First-principles data

At the r2SCAN level, monoclinic V2Ti2C3 (C2/m) shows a surface energy of the easiest face's energetically favored termination at the upper limit of the C chemical potential of 2.13 J/m2 and a work function of the most stable termination of the lowest-energy surface in the C-rich limit of 4.14 eV.
At the r2SCAN level, the (301) facet of tetragonal Ir4Fe5 (I4/mmm) shows a γ_surf of 2.1 J/m2.
According to HSE06, of the electrons alone, at long wavelengths, monoclinic lanthanum orthotantalate has a n of 2.092 and an optical anisotropy Δn of 0.045.
At the r2SCAN level, triclinic Sr4SiN4 (P-1) shows a heat of formation of -1.0 eV/atom.
According to r2SCAN, hexagonal ZnMg2LaP3 (P63/mmc) has a calculated density of 3.61 g/cc, an E_hull (compound itself excluded from the hull) of -4 meV/atom and an energy of cohesion of 3.71 eV/atom.
According to r2SCAN+rVV10, tetragonal InMg (P4/mmm) has a heat of formation of -0.1 eV/atom.
According to r2SCAN+rVV10, triclinic TlSbSeS (P-1) has a cell volume per atom of 28 A^3/atom.
At the r2SCAN+rVV10 level, rhombohedral Ir3Te8 (R-3) shows a magnetic moment of 0.0 μB per atom.